Computed values

Formula; Symmetry; Theory; Remark; Enthalpy of formation [eV atom⁻¹]
monoclinic AgCuY2Se4; Pm; optB86b-vdW; doubtful: it includes the strain energy of another functional's geometry; -1.2
monoclinic BiIr2AsS2; P2_1; DFT (r2SCAN); -; -0.5
tetragonal Ni2RuMgC; P4/mmm; DFT (r2SCAN); -; -0.1
rhombohedral Ga8As3Sb5; R3m; DFT (PBEsol); -; -0.2
YTiZr6Cu4; I4mm; MACE-MPA-0 (machine-learned potential); -; -0.1
rhombohedral In2ZnGeO6; R3; DFT (r2SCAN); -; -1.8
Fe4Si3Ge3; C222; MS1; doubtful: it includes the strain energy of another functional's geometry; -0.1
trigonal SnSb4Se7; P-3m1; rev-vdW-DF2; -; -0.3
Zr8Co3Cu; C222; PET-OMat-S (machine-learned potential); -; -0.2
ZrNi2Sb; P63/mmc; DFT (r2SCAN); -; -0.6
rhombohedral In2ZnSe4; R3m; DFT-LDA; doubtful: it includes the strain energy of another functional's geometry; -0.5
tetragonal NbTaAg6S8; P-4m2; hybrid DFT (HSE06); -; -0.6
orthorhombic Al2Ag2NiRhTi2; Fmm2; rev-vdW-DF2; doubtful: it includes the strain energy of another functional's geometry; -0.3
monoclinic InHg2CuSe4; Cm; vdW-DF3-opt2; doubtful: it includes the strain energy of another functional's geometry; -0.2
orthorhombic In5GaAs3Sb3; Pmm2; DFT (r2SCAN); -; -0.3
tetragonal CuBaPO4; I-4; DFT (PBEsol); -; -2.1
orthorhombic CdZn2Pd3Y3; Amm2; DFT (r2SCAN); -; -0.8
TiMoInC; P63mc; DFT (PBEsol); -; -0.5
orthorhombic ZnCo2Hf2; Immm; DFT (r2SCAN); -; -0.3
tetragonal Pt2SrP2; I4/mmm; DFT (r2SCAN); -; -0.8
MoRhCu4; F-43m; hybrid DFT (HSE06); doubtful: it includes the strain energy of another functional's geometry; 0.2
trigonal Ni2CoMo2Si4; P3m1; DFT (r2SCAN); -; -0.1
tetragonal Mg4CdO5; I4/mmm; LAK; doubtful: it includes the strain energy of another functional's geometry; -2.6
hexagonal Cu5Ag; P-62m; BLYP; -; 0.1